DFT results

With HSE06 ΔSCF on r²SCAN+rVV10 geometries, we obtain for a surface Zr atom (bonded to 6 O, and to C of the adsorbate; 1.6 Å below the adsorbate-free surface's top heavy atom) beside intact adsorbed pyrrole on hydroxylated (-111) surface of monoclinic ZrO2 with 4.5 bridging OH groups per nm² (θ = 0.75 nm⁻²) (remark: its lab check passed, but had no case like this; less sure for a transition metal in a compound) a Zr 3d5/2 BE shift from the substrate signal of -0.24 eV.